Simulation summary

1. reaction TaH3(NH3)Cp2* → TaH2(NH3)Cp2* + H* on N-terminated ε-TaN(10-11): rev-vdW-DF2 (remark: a lower path, on which other bonds change too, may exist) length of the breaking Ta-H bond in the transition state 2.77 Å, transition-state imaginary-mode wavenumber with immobile slab atoms, sign dropped 687 cm^-1, net Bader charge of the adsorbate at the transition state -0.78 e, ΔE_ZPE‡ for the forward reaction -0.06 eV